Calculated properties

[rev-vdW-DF2] Sn2Ge5Si (P3m1), B substituting for Si, 1 in 4 (remark: doubtful: it includes the strain energy of another functional's geometry): substitution energy = 0.76 eV
[DFT (PBEsol)] Si5CGe4(11-20) slab (R3m), 5.6 Å film: average nearest-neighbor distance = 2.260 angstrom, distance between the top and bottom atomic planes of the slab = 4.802 angstrom, minimum atomic pair distance r_min = 1.593 angstrom